LAK on r2SCAN geometries gives an O atom (bonded to 1 Ga and 3 Zn; 2.84 Å from the defect) at an O vacancy holding one H (charge -1; as H on metal; the missing O was bonded to 1 Ga and 3 Zn; nearest metals Zn at 2.0 Å, Ga at 2.0 Å, In at 2.1 Å, Zn at 2.8 Å and Ga at 2.9 Å) in amorphous InGaZnO₄ cooled from the melt at 3 K/ps (remark: such values missed their lab check; a learned potential made the glass; metals trap two of the electrons, and in HSE06 such forms are almost never as stable as charge +1) a C_Q(¹⁷O) of -2.08 MHz.